BaLaPd₂ in P4/mmm was studied in DFT-PBEsol, where its density of states within about 0.2 eV of the Fermi level equals 0.539 states/eV per atom, its mean Fermi velocity equals 4.740 10⁵ m/s, its shear modulus (Hill average) equals 18.42 GPa, its Young's modulus (Hill average) equals 49.50 GPa, its elastic constant C11 equals 84.83 GPa and its elastic constant C12 equals 41.31 GPa. Within DFT (r2SCAN), LaAlGa₂ in P3̄m1 is found to have a density of states within about 0.2 eV of the Fermi level of 0.465 states/eV per atom. Lu₂PdAg in P4/mmm was studied in DFT-PBEsol, where its density of states within about 0.2 eV of the Fermi level equals 0.642 states/eV per atom, its shear modulus (Hill average) equals 36.93 GPa, its Young's modulus (Hill average) equals 98.10 GPa, its elastic constant C11 equals 141.7 GPa, its elastic constant C12 equals 71.75 GPa and its elastic constant C13 equals 77.40 GPa. Within DFT (r2SCAN), SrCu3Si2 in P6/mmm (on the lattice of SrPt3Si2) is found to have a density of states within about 0.2 eV of the Fermi level of 0.403 states/eV per atom, a Drude plasma energy (mean over directions) of 5.808 eV, a Drude plasma energy (in the basal plane) of 5.211 eV, a Drude plasma energy (along c) of 6.848 eV, a resistivity times mean free path, ρλ (mean over directions) of 11.21 10⁻¹⁶ Ω m² and a resistivity times mean free path, ρλ (in the basal plane) of 12.98 10⁻¹⁶ Ω m². InGa2Si in Pmmm was studied in r2SCAN+SOC (remark: doubtful: the k-mesh, or the interpolation on it, may be too coarse), where its density of states within about 0.2 eV of the Fermi level equals 0.398 states/eV per atom and its mean Fermi velocity equals 9.945 10⁵ m/s. Within r2SCAN+SOC, Hf₂Nb₂N₃ in Imm2 (same cell size and shape as Hf₂W₂N₃) is found to have a density of states within about 0.2 eV of the Fermi level of 0.362 states/eV per atom. Within PBEsol+SOC, Ge₂Te₃ in R3̄m is found to have a density of states within about 0.2 eV of the Fermi level of 0.589 states/eV per atom. Ti2RuCu in Fm-3m was studied in DFT (r2SCAN), where its density of states within about 0.2 eV of the Fermi level equals 0.735 states/eV per atom, its mean Fermi velocity equals 3.235 10⁵ m/s, its Drude plasma energy (mean over directions) equals 3.871 eV and its resistivity times mean free path, ρλ (mean over directions) equals 11.23 10⁻¹⁶ Ω m².